First-principles data

Task: estimate the PBEsol+SOC result for V3Mo5 in P4/mmm.
Answer: density of electronic states g(E) within roughly 0.2 eV on either side of the Fermi level 0.592 states/eV per atom